Calculated properties

crystal, case, functional, remark, result
interstitial O near the interface of amorphous Al2O3 on amorphous SiO2, "0.1 Å into the amorphous SiO2 from interface 2, bonded to 1 Al + 1 O at charge +1, bonded to 3 Al at charge -2", r2SCAN meta-GGA, one site in one model; not converged with the cell's size; the same calculation in HSE06 missed its lab check, effective U for charge state 0 1.70 eV
Ga_As near the Al₂O₃/As-terminated GaAs(001) interface, "1.5 Å into the GaAs from interface 2, the lower As-terminated (001) face of GaAs against Al2O3, at a site bonded to 1 Al + 1 As + 2 Ga", HISS, one site in one model; includes a wider rearrangement of the stack; not converged with the cell's size; the same calculation in HSE06 missed its lab check, effective U for charge state +1 -0.09 eV; effective U for charge state 0 0.36 eV
low-density a-InGaZnO₄ (5.24 g/cm³) with interstitial O, "at a site where it rests at charge 0 as a peroxide ion, with O bonded to Ga at 1.91 Å, Ga at 1.95 Å, and O bonded to In at 2.17 Å", r2SCAN meta-GGA, "a learned potential made the glass; not checked against measurements, and a related check on crystals missed; a single hole may be bound too weakly; one site in one model; a lower form of another sort isn't counted", effective Hubbard correlation energy U of the defect -0.71 eV
a Si vacancy near the interface of SiO2 on 4H-SiC(1-100), "2.1 Å into the 4H-SiC from interface 2, at a site bonded to 4 C", HISS, one site in one model; the same calculation in HSE06 missed its lab check, effective U for charge state -2 0.57 eV